First-principles data

interstitial B at the coincidence interface of Si-terminated NiSi2(111) with Ti-terminated TiN(111), most stable interstitial site, one solute atom per 0.88 nm², matched at 7:12 surface cells, rotated by 10.9°, TiN strained by -2.8% and -2.8%
functional: r2SCAN
remark: not checked against measurements; an idealized interface, with no sites tried inside the TiN
segregation energy relative to an interstitial site in bulk NiSi₂ (negative = favourable): -3.25 eV